DFT results

Compound  System  Method  Remark  Result
a-InGaZnO4 (cooling rate 3 K/ps)  In atom (bonded to 6 O at 2.04 to 2.54 Å), defect-free quenched configuration #8  r²SCAN  such values missed their lab check, which had only other elements; a learned potential made the glass  ¹¹⁵In quadrupole coupling C_Q (eQV_zz/h) 365 MHz; electric field gradient asymmetry parameter 0.32
non-crystalline In–Ga–Zn oxide with [In]:[Ga]:[Zn] = 4:2:3  In atom (bonded to 5 O; to 6 O without the defect; 2.24 Å from the defect) at an O vacancy (charge +2; the missing O was bonded to 2 In and 2 Zn; nearest metals In at 2.2 Å, Zn at 2.3 Å, Zn at 2.4 Å, In at 2.5 Å and In at 3.4 Å)  HSE06 on r2SCAN geometries  such values missed their lab check, which had only other elements; a learned potential made the glass  ¹¹⁵In quadrupole coupling C_Q (eQV_zz/h) -271 MHz
amorphous indium zinc oxide with an atomic In:Zn ratio of 1:2  In atom (bonded to 5 O; 2.98 Å from the defect) at interstitial H (charge -1; as a hydroxyl; nearest metals Zn at 2.5 Å, Zn at 2.5 Å, Zn at 2.6 Å, Zn at 2.6 Å and In at 2.7 Å)  r²SCAN  such values missed their lab check, which had only other elements; a learned potential made the glass; it may ionize in a larger cell; metals trap two of the electrons, and in HSE06 such forms are almost never as stable as charge +1; the sign means little, as η is near 1  ¹¹⁵In quadrupole coupling C_Q (eQV_zz/h) -190 MHz; electric field gradient asymmetry parameter 1
amorphous In2O3 (a-In2O3)  In atom (bonded to 5 O; 2.61 Å from the defect) at interstitial H (charge +1; as a hydroxyl; nearest metals In at 2.6 Å, In at 2.6 Å, In at 2.8 Å, In at 2.8 Å and In at 3.5 Å)  LAK on r2SCAN geometries  such values missed their lab check, which had only other elements; a learned potential made the glass; the sign means little, as η is near 1  ¹¹⁵In quadrupole coupling C_Q (eQV_zz/h) -261 MHz
non-crystalline In–Ga–Zn oxide with [In]:[Ga]:[Zn] = 10:1:1  In atom (bonded to 4 O; to 5 O without the defect; 3.84 Å from the defect) at an O vacancy (charge +2; the missing O was bonded to 3 In; nearest metals In at 1.9 Å, In at 2.2 Å, In at 2.6 Å, In at 3.5 Å and In at 3.7 Å)  r²SCAN  such values missed their lab check, which had only other elements; a learned potential made the glass; the structure isn't a minimum in HSE06; includes a lasting rearrangement of the glass  ¹¹⁵In quadrupole coupling C_Q (eQV_zz/h) -296 MHz; electric field gradient asymmetry parameter 0.38
non-crystalline In–Ga–Zn oxide with [In]:[Ga]:[Zn] = 3:1:2  In atom (bonded to 5 O and 1 H; to 6 O without the defect; 2.04 Å from the defect) at an O vacancy holding two H (charge +2; as one H on metal and a hydroxyl; the missing O was bonded to 2 In, 1 Ga and 1 Zn; nearest metals In at 2.0 Å, In at 2.2 Å, Ga at 2.2 Å, Zn at 2.9 Å and Ga at 3.4 Å)  HSE06 on r2SCAN geometries  such values missed their lab check, which had only other elements; a learned potential made the glass; the sign means little, as η is near 1  ¹¹⁵In quadrupole coupling C_Q (eQV_zz/h) 195 MHz